First-principles data

In2SnTe2S3 in P1 was studied in DFT (r2SCAN), where its elastic Debye temperature equals 143.6 K.
Ca2LaY in P4mm was studied in DFT (PBEsol), where its elastic Debye temperature equals 194.7 K.
Within DFT (PBEsol), AuPt2 in P-3m1 is found to have an elastic Debye temperature of 215.0 K.
Sr2Zn2Al in Immm was studied in DFT (PBEsol), where its elastic Debye temperature equals 255.8 K.
RuAl7 in Cmmm was studied in DFT (r2SCAN), where its elastic Debye temperature equals 460.5 K.
Within DFT (PBEsol), BaSrPtCl in P21/m is found to have an elastic Debye temperature of 163.4 K.
MgZnHf4In6 in C2/m was studied in SevenNet-0 (machine-learned potential), where its elastic Debye temperature equals 156.2 K.
Within DFT (PBEsol), CdHgZn2S4 in R3m is found to have an elastic Debye temperature of 244.7 K.
Within HSEsol, WMoSiGe3 in Cm is found to have an elastic Debye temperature of 572.5 K.
Within PET-OMAD-S (machine-learned potential), GaAlB2N4 in Amm2 is found to have an elastic Debye temperature of 1008 K.
Within DFT (PBEsol), MgHgGe2As3P in P1 is found to have an elastic Debye temperature of 262.3 K.
Within PET-OMAD-S (machine-learned potential), AgAlSeTe in Cc is found to have an elastic Debye temperature of 200.4 K.
Sr2Mn2OS2F2 in I4/mmm was studied in DFT (PBEsol), where its elastic Debye temperature equals 381.1 K.
Within DFT (PBEsol), KInSi2O6 in C2/c is found to have an elastic Debye temperature of 530.3 K.
Within DFT (PBEsol), BaH2CdO2Cl2 in P3m1 is found to have an elastic Debye temperature of 171.8 K.
Within hybrid DFT (HSE06), Hf2PdIn in P4/mmm is found to have an elastic Debye temperature of 219.3 K.
Within SOGGA11, CaRuGa2 in P4/mmm is found to have an elastic Debye temperature of 339.8 K.
Hf2Pt2GaSb in I-42d was studied in DFT (PBEsol), where its elastic Debye temperature equals 274.7 K.
Within LAK, YScAlN3 in P3m1 is found to have an elastic Debye temperature of 728.9 K.
Ba2HfZrP4 in P2/m was studied in DFT (PBEsol), where its elastic Debye temperature equals 319.6 K.
Within DFT (PBEsol), Ir2InCd in P4/mmm is found to have an elastic Debye temperature of 284.8 K.
Cu2CrAlO4 in C2/m was studied in PET-OMat-S (machine-learned potential), where its elastic Debye temperature equals 530.3 K.
Cu3Ag in P-6m2 was studied in hybrid DFT (HSE06), where its elastic Debye temperature equals 279.6 K.
hexagonal close-packed iridium was studied in DFT (r2SCAN), where its elastic Debye temperature equals 359.2 K. Experimentally, Ir (A1, Fm-3m) has a Debye temperature of 425 K.
Within DFT (PBEsol), WNi4 in R-3m is found to have an elastic Debye temperature of 283.9 K.
GaAl3P3N in Amm2 was studied in BEEF-vdW, where its elastic Debye temperature equals 384.9 K.
Ti4Ta3VMn2 in Amm2 was studied in MACE-MPA-0 (machine-learned potential), where its elastic Debye temperature equals 239.9 K.
Within DFT (PBEsol), Ba2Ca2As2O in I4/mmm is found to have an elastic Debye temperature of 292.8 K.
Within DFT (PBEsol), InSnI3 in C2/m is found to have an elastic Debye temperature of 112.3 K.
La2S2HF in P-6m2 was studied in DFT (PBEsol), where its elastic Debye temperature equals 385.7 K.
Within hybrid DFT (HSE06), Ta5Cr in C2/m is found to have an elastic Debye temperature of 228.1 K.
KCd2InTe2Se2 in Fmm2 was studied in MACE-MPA-0 (machine-learned potential), where its elastic Debye temperature equals 137.6 K.